Simulation summary

Within hybrid DFT (HSE06), BiLuSrBaO6 in F-43m is found to have a ΔEf of -2.47 eV atom⁻¹. Within DFT-PBEsol, RbInS2 in R-3m is found to have a ΔEf of -0.92 eV atom⁻¹. Within DFT-PBEsol, Ta2Ir in I4/mmm is found to have a ΔEf of -0.31 eV atom⁻¹. Ni2IrRuSi8 in P4/mmm was studied in hybrid DFT (HSE06), where its ΔEf equals -0.46 eV atom⁻¹. Within GAM, CdHfN2 in R-3m is found to have a ΔEf of -0.24 eV atom⁻¹. Within hybrid DFT (HSE06), Ga2In in R-3m is found to have a ΔEf of 0.10 eV atom⁻¹. Within TPSS, Sn3As4 in P-43m is found to have a ΔEf of -0.06 eV atom⁻¹. AlIn2NAs2 in P3m1 was studied in r²SCAN+SOC, where its ΔEf equals -0.20 eV atom⁻¹. Within optB88-vdW, HfTiNb2Se8 in C2/m is found to have a ΔEf of -1.06 eV atom⁻¹. Within AM05, GaAuTe2 in I-42d is found to have a ΔEf of -0.20 eV atom⁻¹. Within N12, PbMnF6 in R-3m is found to have a ΔEf of -2.42 eV atom⁻¹. Within hybrid DFT (HSE06), Rb3FrTeSe in I2_12_12_1 is found to have a ΔEf of -1.10 eV atom⁻¹. ordered Mg0.6Zn0.4Se in I-4m2 was studied in DFT (r2SCAN), where its ΔEf equals -1.21 eV atom⁻¹. Within DFT (LDA), ScLu3N2O3 in Cm (remark: doubtful: it includes the strain energy of another functional's geometry) is found to have a ΔEf of -2.93 eV atom⁻¹. Ti3C in R-3c was studied in SevenNet-0 (machine-learned potential), where its ΔEf equals -0.56 eV atom⁻¹. Within r²SCAN+D3(BJ), Sn2Zn4AuCuLa2 in Amm2 is found to have a ΔEf of -0.52 eV atom⁻¹. In2MgRh3 in P-3m1 was studied in optB88-vdW, where its ΔEf equals -0.47 eV atom⁻¹. Within SevenNet-0 (machine-learned potential), CuPt2Ag in Pmmm is found to have a ΔEf of -0.04 eV atom⁻¹. GaAuZr2 in Pmmm was studied in OFR2, where its ΔEf equals -0.54 eV atom⁻¹. Within DFT-PBEsol, RuO2 in Pa-3 is found to have a ΔEf of -1.07 eV atom⁻¹. In experiments on RuO2 (tetragonal, P42/mnm), the formation enthalpy is -305 kJ/mol (298 K). Within DFT (r2SCAN), Co3ScC in Pm-3m is found to have a ΔEf of -0.19 eV atom⁻¹. Within LAK, ZnBe3S2Se2 in R3m (remark: doubtful: it includes the strain energy of another functional's geometry) is found to have a ΔEf of -0.96 eV atom⁻¹. Within PBEsol+D3(BJ), CdZn2SeTe2 in Imm2 (remark: doubtful: it includes the strain energy of another functional's geometry) is found to have a ΔEf of -0.37 eV atom⁻¹. Within hybrid DFT (HSE06), NbAu4 in I4/m is found to have a ΔEf of 0.01 eV atom⁻¹.